Simulation summary

the reaction MoO(EtCp)* → Mo(EtCp)* + O* on Mo(110) was studied in harmonic transition-state theory on RPBE//rev-vdW-DF2 (remark: an adsorbate's ring lies on the surface, and has nearly left its metal), where its log10 of the backward rate constant in s⁻¹ (300 °C, per site at unit coverages) equals 11.4.
Within harmonic transition-state theory on RPBE//rev-vdW-DF2, the step HCOOH* + O* → HCOO* + OH* on Ru(0001) with a preadsorbed O coverage of 9.8 nm⁻² (cell cross-section 1.02 nm^2) (remark: the saddle is mainly another motion than the bond's breaking; may be too fast, as any rise to the separated fragments isn't counted) is found to have a log10 of the backward rate constant in s⁻¹ (300 °C, per site at unit coverages) of 5.4.
the reaction Al(CH<sub>3</sub>)<sub>3</sub>* → Al(CH<sub>3</sub>)<sub>2</sub>* + CH<sub>3</sub>* on Al-terminated RuAl(100) whose surface already holds 11.2 CO per nm² (cell cross-section 1.07 nm^2) was studied in harmonic transition-state theory on optB88-vdW//rev-vdW-DF2 (remark: the same calculation in rev-vdW-DF2 missed its lab check on clean surfaces' barriers; the layer rearranges into a higher form than its reference, and a lower one may exist; an adsorbed state may be short-lived; the surface itself rearranges; the path may rise further; only an estimate, as no saddle converged), where its log10 of the backward rate constant in s⁻¹ (300 °C, per site at unit coverages) equals -8.3.
the reaction SiH3CH3* → CH3* + SiH3* on Ni/Si-terminated NiSi(111) precovered with 1.9 dmap per nm² (1.54 nm² cell, dmap: 1-dimethylamino-2-propoxide) was studied in harmonic transition-state theory on r2SCAN+rVV10//rev-vdW-DF2 (remark: the same calculation in rev-vdW-DF2 missed its lab check on clean surfaces' barriers; the layer has a lower arrangement that the search missed; a lower path, on which other bonds change too, may exist), where its log10 of the backward rate constant in s⁻¹ (300 °C, per site at unit coverages) equals -13.3 and its log10 of the reaction probability per collision from the gas (300 °C, if the layer doesn't block it) equals -15.3.